Simulation summary

## W(110) (clean surface), reaction HfCl4 → HfCl3* + Cl* at a full inhibitor layer of pyrrole (bound by pyrrole → C4H4N* + ½ H2; 4.7 per nm²), surface cell area 1.48 nm²
rev-vdW-DF2//r2SCAN+rVV10 results
remark: not checked against measurements
TS energy relative to separated reactants: 0.82 eV
ΔE‡ (from the adsorbed state): 1.37 eV
change in transition-state energy due to the inhibitor (inhibited − uninhibited, most favorable site on each): 3.44 eV
reaction energy from the separated reactants to the adsorbed products: 0.46 eV

## Nb7As4 (C2/m), r2SCAN-relaxed structure, b < c < a
LAK + Boltzmann transport with a constant mean free path results
remark: the same calculation in r2SCAN missed its lab check
nH(295 K) from the magnitude of the mean Hall coefficient: 7.28 ×10²² cm⁻³
ratio of Hall mobility to mean free path (in nm) at 295 K: 0.385 cm² V⁻¹ s⁻¹

## hydrolytic cleavage of the silicon–oxygen bond of the SiO2 model compound SiF3-OSi(OH)3 facilitated by aqueous H3PO4, extra explicit waters: 3, etchant: 1 M, mechanism: associative
ωB97M-V/SMD//B3LYP-D4 results
remark: this method missed its lab check
gas-phase electronic energy term in the Gibbs free energy barrier ΔG‡ at 25 °C: -14.9 kJ mol⁻¹
continuum solvation component of the Gibbs free energy barrier at 25 °C: -20.1 kJ mol⁻¹
ΔZPE‡ at 25 °C: 11.6 kJ mol⁻¹
thermal enthalpy component of the free energy barrier at 25 °C: -5.0 kJ mol⁻¹
entropic contribution (−TΔS‡) to the Gibbs free energy of activation at 25 °C: 68.2 kJ mol⁻¹

## monoclinic hafnium(IV) oxide, interstitial cobalt, charge +2, spin 1/2, about Ci symmetry, nucleus: O with 4 Hf at 2.16 to 2.27 Å, 2.61 Å from the atom with the most spin, mean of 2 alike
r2SCAN on HSE06 geometries results
CQ(¹⁷O): 1.19 MHz
net unpaired spin inside the atomic Voronoi polyhedron: 0.029 electrons